Calculated properties

formula & symmetry & method & width of the clear window above the lowest plasmon [eV] & width of the hyperbolic range of photon energy [eV] & chroma C* & lightness L* & redness a* & yellowness b* \\
\hline
K$_{3}$RhGe & P4/nmm, #129 & r2SCAN & 4.17 & 0.00 & 5 & 69 & -2 & 4 \\
Na$_{6}$HCl$_{3}$ & P4mm, #99 & r2SCAN & 0.00 & 0.92 & 11 & 54 & 11 & 2 \\
Lu$_{2}$BiThO$_{4}$ & P4/mmm, #123 & r²SCAN+rVV10 & 0.81 & 1.69 & 37 & 44 & 36 & -4 \\
Sr$_{5}$Cu$_{6}$ThO$_{12}$ & C2/m, #12 & r²SCAN+rVV10 & 0.00 & 1.45 & 15 & 41 & 11 & -10 \\
Ca2ThS3 & P-3m1 & r2SCAN & 0.00 & 0.24 & 42 & 56 & 25 & 33 \\
layered LiTiO$_{2}$ & - & r2SCAN & 2.70 & 0.82 & 45 & 42 & 41 & 19 \\
SrCaN & R3m, #160 & r2SCAN & 0.35 & 0.88 & 7 & 53 & 4 & -6 \\
Ca$_{3}$Pd$_{2}$PtP$_{3}$ & P-62m, #189 & r2SCAN & 0.00 & 0.36 & 7 & 74 & 1 & 7 \\
CaCuI & P-3m1, #164 & r²SCAN+rVV10 & 0.00 & 0.46 & 21 & 51 & 20 & -5 \\
CsRb$_{3}$Hg$_{3}$ & P6$_{3}$/m, #176 & r2SCAN & 0.27 & 0.35 & 35 & 74 & -8 & 34 \\
RbScBrCl$_{2}$ & Cmcm, #63 & r²SCAN+rVV10 & 3.79 & 1.44 & 13 & 31 & 13 & 2 \\
TlPbTe2Cl2 & Cmcm & r²SCAN+rVV10 & 0.00 & 1.90 & 27 & 68 & 22 & 16 \\
LiMg$_{4}$Au$_{5}$Ge$_{5}$ & I-4, #82 & r2SCAN & 0.00 & 0.00 & 50 & 82 & 3 & 50 \\
CaScCo4Si4 & P4/mmm & r2SCAN & 0.00 & 0.00 & 6 & 70 & 6 & -1 \\
LiInI & P4/nmm, #129 & r²SCAN+rVV10 & 0.00 & 1.19 & 9 & 76 & 0.00 & -9 \\
LiAuBi & F-43m, #216 & r2SCAN & 0.00 & 0.00 & 17 & 71 & 3 & 17 \\